Simulation summary

SCAN predicts that orthorhombic SrPdPt₂O₆ (No. 65) (+4.5% biaxial strain in the (100) plane) has a DOS near EF (about ±0.2 eV) of 0.215 states/eV per atom.
optB88-vdW gives tetragonal TiIn₃ (No. 139) a DOS near EF (about ±0.2 eV) of 0.576 states/eV per atom and a Fermi velocity averaged over the Fermi surface of 4.114 10⁵ m/s.
AM05 gives Ba2Zn4AlGaIn2 (Amm2) a DOS near EF (about ±0.2 eV) of 0.400 states/eV per atom.
AM05 gives trigonal Pt₃Pd₂ (No. 164) (on the lattice of Pt3Au2) a DOS near EF (about ±0.2 eV) of 2.017 states/eV per atom.
DFT-LDA predicts that monoclinic CaNi₃ZnAl (No. 10) has a DOS near EF (about ±0.2 eV) of 0.555 states/eV per atom.
GGA-PBEsol predicts that hexagonal ScAu₄Sn (No. 191) has a DOS near EF (about ±0.2 eV) of 0.405 states/eV per atom, a polycrystalline shear modulus in the Voigt-Reuss-Hill approximation of 13.34 GPa, a Hill-averaged Young's modulus of 38.57 GPa, an elastic tensor component C11 of 164.8 GPa, an elastic tensor component C12 of 150.9 GPa and an elastic tensor component C13 of 84.77 GPa.
DFT-LDA predicts that trigonal ordered Sn₀.₃₇₅Ge₀.₂₅Si₀.₃₇₅ (No. 156) (at 1.5 GPa) has a DOS near EF (about ±0.2 eV) of 0.185 states/eV per atom.
r2SCAN meta-GGA gives hexagonal BaSi₂ (No. 191) a DOS near EF (about ±0.2 eV) of 0.582 states/eV per atom and a Fermi velocity averaged over the Fermi surface of 5.967 10⁵ m/s.
BLYP predicts that hexagonal YPtAs (No. 187) has a DOS near EF (about ±0.2 eV) of 0.392 states/eV per atom and a Fermi velocity averaged over the Fermi surface of 4.943 10⁵ m/s.
GGA-PBEsol predicts that tetragonal Sr₂RuAgN (No. 123) has a DOS near EF (about ±0.2 eV) of 0.396 states/eV per atom, a polycrystalline shear modulus in the Voigt-Reuss-Hill approximation of 37.75 GPa, a Hill-averaged Young's modulus of 96.50 GPa, an elastic tensor component C11 of 114.4 GPa, an elastic tensor component C12 of 18.60 GPa and an elastic tensor component C13 of 33.52 GPa.
r2SCAN+SOC gives monoclinic Ta₃RuCN₃ (No. 6) a DOS near EF (about ±0.2 eV) of 0.156 states/eV per atom.
rSCAN gives hexagonal TaIrGe (No. 187) (on the lattice of HfIrGe) a DOS near EF (about ±0.2 eV) of 0.245 states/eV per atom and a Fermi velocity averaged over the Fermi surface of 4.078 10⁵ m/s.
HSE06 hybrid DFT predicts that tetragonal VAgZn₂ (No. 123) has a DOS near EF (about ±0.2 eV) of 0.381 states/eV per atom and a Fermi velocity averaged over the Fermi surface of 5.607 10⁵ m/s.
DFT-LDA gives monoclinic LaPd₂Sn₂ (No. 12) a DOS near EF (about ±0.2 eV) of 0.558 states/eV per atom.
DFT-LDA predicts that hexagonal FeGa (No. 191) has a DOS near EF (about ±0.2 eV) of 0.614 states/eV per atom, an electron spin polarization in an energy window around EF of -6.97 % and a largest local spin magnetic moment μ_spin of 1.603 μB.
HSE06 hybrid DFT gives rhombohedral Rh₂CoAl₄ (No. 166) a DOS near EF (about ±0.2 eV) of 0.423 states/eV per atom.
rMS-RPBEl predicts that Au2AgIn2Sn (P-4m2) (-0.75% biaxial strain in the (001) plane) has a DOS near EF (about ±0.2 eV) of 0.344 states/eV per atom and a mean in-plane normal stress in the tension-positive convention of -0.383 GPa.
GGA-PBEsol gives CsVS2 (C2/c) (-3% uniaxial strain along [010]) a DOS near EF (about ±0.2 eV) of 0.581 states/eV per atom, an electron spin polarization in an energy window around EF of -48.59 %, a largest local spin magnetic moment μ_spin of 0.334 μB, a ΔE vs. the undeformed cell of 1.618 meV per atom and a σ (uniaxial, tension positive) of -0.600 GPa.
HSE06 hybrid DFT predicts that tetragonal Sc₃Ru₂Cu (No. 123) (on the lattice of Ti3Ru2Cu) has a DOS near EF (about ±0.2 eV) of 0.464 states/eV per atom.
optB88-vdW gives rhombohedral VFeF₆ (No. 148) (+1% biaxial strain in the (0001) plane) a DOS near EF (about ±0.2 eV) of 0.597 states/eV per atom, an electron spin polarization in an energy window around EF of -100 % and a largest local spin magnetic moment μ_spin of 3.852 μB.
AM05 gives hexagonal TiPtSi (No. 186) a DOS near EF (about ±0.2 eV) of 0.336 states/eV per atom.
r2SCAN+rVV10 predicts that trigonal Ir₂Ni (No. 164) (-2% uniaxial strain along [11-20]) has a DOS near EF (about ±0.2 eV) of 1.077 states/eV per atom, a Fermi velocity averaged over the Fermi surface of 4.504 10⁵ m/s, an electron spin polarization in an energy window around EF of -22.84 %, a largest local spin magnetic moment μ_spin of 0.525 μB, a ΔE vs. the undeformed cell of 8.996 meV per atom and a σ (uniaxial, tension positive) of -11.44 GPa.
GGA-PBEsol predicts that NiAu (P4/nmm) has a DOS near EF (about ±0.2 eV) of 1.067 states/eV per atom, a Fermi velocity averaged over the Fermi surface of 2.356 10⁵ m/s, an electron spin polarization in an energy window around EF of -63.66 % and a largest local spin magnetic moment μ_spin of 0.527 μB.
HSE06 hybrid DFT predicts that hexagonal ZrNi₂Zn₃ (No. 191) has a DOS near EF (about ±0.2 eV) of 0.516 states/eV per atom.